First-principles data

| Compound | Symmetry | Method | r2SCAN gap with SOC [eV] |
|---|---|---|---|
| C8H6N4O8 | No. 14 | r2SCAN+SOC | 3.79 |
| AgPO3 | P21/c | r2SCAN+SOC | 2.52 |
| stannous hydrogen phosphate | No. 14 | r2SCAN+SOC | 3.74 |
| ZnLiNaP2O7 | No. 20 | r2SCAN+SOC | 5.11 |
| C18H18ClFeN | P-1 | r2SCAN+SOC | 3.08 |
| Sr2SnO9P2 | No. 15 | r2SCAN+SOC | 4.43 |
| MgHgS2 | Cm | r2SCAN+SOC | 1.47 |
| Al2YbCl8 | No. 142 | r2SCAN+SOC | 1.04 |
| MoW11O36 | No. 47 | r2SCAN+SOC | 0.79 |
| Cs3BiAs2O8 | No. 164 | r2SCAN+SOC | 2.76 |
| C13H11AgClN3 | No. 2 | r2SCAN+SOC | 2.43 |
| TlHF3 | No. 15 | r2SCAN+SOC | 2.06 |
| Ce2SrPN5 | No. 140 | r2SCAN+SOC | 0.57 |
| Sc2Sr3TeO9 | No. 164 | r2SCAN+SOC | 4.13 |
| ordered Rb1.5Na0.5AuP | No. 6 | r2SCAN+SOC | 0.96 |
| Sn3SrSe4 | No. 6 | r2SCAN+SOC | 0.69 |